When Ti on free-standing pristine graphene under +2% biaxial strain (tensile) is calculated with RPBE on r2SCAN+rVV10 geometries (remark: not checked against measurements; assumes that the spin changes freely), the barrier to pass through the sheet from where it lands is 6.11 eV.
When one Li atom adsorbed on 6% biaxially tensile-strained free-standing pristine monolayer h-BN is calculated with HSE06+rVV10 on r2SCAN+rVV10 geometries (remark: not checked against measurements), the barrier to pass through the sheet from where it lands is 3.96 eV.
When one Fe atom on free-standing monolayer GaS with one S vacancy in the upper face is calculated with rev-vdW-DF2 on r2SCAN+rVV10 geometries (remark: not checked against measurements; a trap on the path costs more to leave; from below, a trap on the path costs more to leave; leaving the opening costs more), the barrier to pass through the sheet from where it lands (from above) is 1.31 eV and the barrier to pass through the sheet from where it lands (from below) is 0.39 eV.
When single V atom on suspended 1H-MoS2 monolayer with a 21.8° 5-7 tilt grain boundary having S-S bonds is calculated with RPBE on r2SCAN+rVV10 geometries (remark: not checked against measurements; a trap on the path costs more to leave; leaving the opening costs more), the barrier to pass through the sheet from where it lands is 0.01 eV.